Within r²SCAN+rVV10, PrTeCl (P4/nmm) is found to have a zz component of the Te electric-field-gradient tensor in its principal axis system of -9.36 ×10²¹ V/m², a Te quadrupolar asymmetry parameter ηQ of 0.00, a zz component of the Cl electric-field-gradient tensor in its principal axis system of 5.04 ×10²¹ V/m², a Cl quadrupolar asymmetry parameter ηQ of 0.00, a magnitude of CQ(Cl) of 9.96 MHz and a highest ν_NQR(Cl) of 4.98 MHz.
Within DFT (r2SCAN), lanthanum zinc silicide (LaZn₂Si₂) (I4/mmm, no. 139) is found to have a zz component of the La electric-field-gradient tensor in its principal axis system of 6.58 ×10²¹ V/m², a La quadrupolar asymmetry parameter ηQ of 0.00, a magnitude of CQ(La) of 32.8 MHz, a highest ν_NQR(La) of 7.02 MHz, a zz component of the Zn electric-field-gradient tensor in its principal axis system of -2.71 ×10²¹ V/m² and a Zn quadrupolar asymmetry parameter ηQ of 0.00.
Mo₂NiPt intermetallic (Pmmn, no. 59) was studied in DFT (r2SCAN), where its zz component of the Mo electric-field-gradient tensor in its principal axis system equals -5.52 ×10²¹ V/m², its Mo quadrupolar asymmetry parameter ηQ equals 0.81, its magnitude of CQ(Mo) equals 2.94 MHz, its highest ν_NQR(Mo) equals 0.802 MHz, its zz component of the Ni electric-field-gradient tensor in its principal axis system equals -0.55 ×10²¹ V/m² and its Ni quadrupolar asymmetry parameter ηQ equals 0.13.
Within r²SCAN+rVV10, BrSbSe₂Sn (P2₁/m, no. 11) is found to have a zz component of the Sn electric-field-gradient tensor in its principal axis system of -9.28 ×10²¹ V/m², a Sn quadrupolar asymmetry parameter ηQ of 0.25, a zz component of the Sb electric-field-gradient tensor in its principal axis system of -22.5 ×10²¹ V/m², a Sb quadrupolar asymmetry parameter ηQ of 0.08, a magnitude of CQ(Sb) of 296 MHz and a highest ν_NQR(Sb) of 88.7 MHz.
Within r²SCAN+rVV10, rhenium pentafluoride (C2/c, no. 15) is found to have a zz component of the Re electric-field-gradient tensor in its principal axis system of 17.4 ×10²¹ V/m², a Re quadrupolar asymmetry parameter ηQ of 0.13, a magnitude of CQ(Re) of 815 MHz and a highest ν_NQR(Re) of 244 MHz.
Within DFT (r2SCAN), cesium mercury zinc fluoride (Cs₂HgZn₃F₁₂) (C2/m, no. 12) is found to have a zz component of the Cs electric-field-gradient tensor in its principal axis system of -1.18 ×10²¹ V/m², a Cs quadrupolar asymmetry parameter ηQ of 0.83, a magnitude of CQ(Cs) of 0.098 MHz and a highest ν_NQR(Cs) of 0.019 MHz.
barium calcium tin bromide (BaCa₂SnBr₈) (P2/m, no. 10) was studied in r²SCAN+rVV10, where its zz component of the Ba electric-field-gradient tensor in its principal axis system equals 2.43 ×10²¹ V/m², its Ba quadrupolar asymmetry parameter ηQ equals 0.76, its magnitude of CQ(Ba) equals 13.9 MHz, its highest ν_NQR(Ba) equals 7.57 MHz, its zz component of the Ca electric-field-gradient tensor in its principal axis system equals 0.94 ×10²¹ V/m² and its Ca quadrupolar asymmetry parameter ηQ equals 0.40.
Within DFT (r2SCAN), Na2HfSeS2 (C2/m) is found to have a zz component of the S electric-field-gradient tensor in its principal axis system of -1.45 ×10²¹ V/m², a S quadrupolar asymmetry parameter ηQ of 0.50, a magnitude of CQ(S) of 2.43 MHz and a highest ν_NQR(S) of 1.26 MHz.
Pd4Ag3Al (I4/mmm) was studied in DFT (r2SCAN), where its zz component of the Pd electric-field-gradient tensor in its principal axis system equals -4.05 ×10²¹ V/m², its Pd quadrupolar asymmetry parameter ηQ equals 0.15, its magnitude of CQ(Pd) equals 64.6 MHz, its highest ν_NQR(Pd) equals 19.3 MHz, its zz component of the Al electric-field-gradient tensor in its principal axis system equals -0.53 ×10²¹ V/m² and its Al quadrupolar asymmetry parameter ηQ equals 0.00.
Within r²SCAN+rVV10, SnHBr3 (P21/c) is found to have a zz component of the Sn electric-field-gradient tensor in its principal axis system of -8.25 ×10²¹ V/m², a Sn quadrupolar asymmetry parameter ηQ of 0.40, a zz component of the H electric-field-gradient tensor in its principal axis system of 1.62 ×10²¹ V/m², a H quadrupolar asymmetry parameter ηQ of 0.03, a magnitude of CQ(H) of 0.112 MHz and a highest ν_NQR(H) of 0.084 MHz.
Within DFT (r2SCAN), palladium copper silicide (Pd₄Cu₅Si) (P-1, no. 2) is found to have a zz component of the Si electric-field-gradient tensor in its principal axis system of 4.25 ×10²¹ V/m² and a Si quadrupolar asymmetry parameter ηQ of 0.22.
Within DFT (r2SCAN), strontium cobalt germanide (Sr₂CoGe₂) (C2/m, no. 12) is found to have a zz component of the Co electric-field-gradient tensor in its principal axis system of -4.14 ×10²¹ V/m², a Co quadrupolar asymmetry parameter ηQ of 0.36, a magnitude of CQ(Co) of 42.0 MHz and a highest ν_NQR(Co) of 8.89 MHz.
Within r²SCAN+rVV10, palladium sulfite (C2/m, no. 12) is found to have a zz component of the S electric-field-gradient tensor in its principal axis system of -20.8 ×10²¹ V/m², a S quadrupolar asymmetry parameter ηQ of 0.22, a magnitude of CQ(S) of 34.9 MHz and a highest ν_NQR(S) of 17.6 MHz.
Within r²SCAN+rVV10, barium lanthanum sulfide (BaLa₂S₄) (Cmcm, no. 63) is found to have a zz component of the Ba electric-field-gradient tensor in its principal axis system of 7.87 ×10²¹ V/m², a Ba quadrupolar asymmetry parameter ηQ of 0.33, a magnitude of CQ(Ba) of 44.9 MHz, a highest ν_NQR(Ba) of 22.8 MHz, a zz component of the La electric-field-gradient tensor in its principal axis system of -7.18 ×10²¹ V/m² and a La quadrupolar asymmetry parameter ηQ of 0.59.
Within DFT (r2SCAN), BaHO₄RbSi (P2₁, no. 4) is found to have a zz component of the Rb electric-field-gradient tensor in its principal axis system of 4.22 ×10²¹ V/m², a Rb quadrupolar asymmetry parameter ηQ of 1, a magnitude of CQ(Rb) of 13.6 MHz, a highest ν_NQR(Rb) of 7.86 MHz, a zz component of the Ba electric-field-gradient tensor in its principal axis system of -13.6 ×10²¹ V/m² and a Ba quadrupolar asymmetry parameter ηQ of 0.58.
barium calcium gold germanide (BaCaAu₂Ge₂) (P-3m1, no. 164) was studied in DFT (r2SCAN), where its zz component of the Ba electric-field-gradient tensor in its principal axis system equals -3.78 ×10²¹ V/m², its Ba quadrupolar asymmetry parameter ηQ equals 0.00, its magnitude of CQ(Ba) equals 21.6 MHz, its highest ν_NQR(Ba) equals 10.8 MHz, its zz component of the Ca electric-field-gradient tensor in its principal axis system equals 1.63 ×10²¹ V/m² and its Ca quadrupolar asymmetry parameter ηQ equals 0.00.